Simulation summary

* normal spinel magnesium aluminate, -2.4% (111) biaxial strain: HSE06+BSE refractive index at 589 nm with excitons 1.765 [experiment: unstrained MgAl2O4 (spinel, Fd-3m): refractive index 1.719 (ceramic, at 546 nm)]
* alpha-germanium nitride: PBEsol volume 12.5 Å³/atom